Calculated properties

single germanium atom on the (100) face of copper by transition-state theory on RPBE with r2SCAN+rVV10's prefactor (remark: the same calculation in r2SCAN+rVV10 missed its lab check on barriers) -> rate per path of hopping in the easiest direction (25 °C) 73 s⁻¹, rate per path of hopping in the easiest direction (100 °C) 10000 s⁻¹, rate per path of hopping in the easiest direction (250 °C) 3e+06 s⁻¹, rate per path of hopping in the easiest direction (400 °C) 6.9e+07 s⁻¹
a single C adatom on Al(110) by transition-state theory on r2SCAN+rVV10 (remark: this method missed its lab check on barriers; the prefactor is assumed, and may be tenfold off) -> rate per path of hopping in the easiest direction (25 °C) 800 s⁻¹, rate per path of hopping in the easiest direction (100 °C) 98000 s⁻¹, rate per path of hopping in the easiest direction (250 °C) 2.5e+07 s⁻¹, rate per path of hopping in the easiest direction (400 °C) 5.8e+08 s⁻¹